First-principles data

- barium yttrium copper sulfide (Ba2YCu5S6) (C2/m), biaxially strained by -1.5% in the (100) plane: PBE lattice constant a 14.06 Å, lattice constant b 3.990 Å, lattice constant c 10.10 Å, density 5.121 g/cm³, mean distance to the nearest neighbour 2.443 Å, shortest distance from Y to its first shell of neighbours 2.709 Å
- L12 Ni3Mn (Pm-3m): PBEsol lattice constant a 3.504 Å, density 8.916 g/cm³, mean distance to the nearest neighbour 2.478 Å [observed: a = 3.59 Å (L1_2)]